{"formula": "cubic C", "sg": "Fd-3m", "xc": "PBEsol", "mean κ_lat (T = 300 K) [W/m-K]": 2361, "mean κ_lat of the monoisotopic crystal at T = 300 K [W/m-K]": 3267, "experiment": "thermal conductivity = 2000 W/(m K) (diamond, type I)"}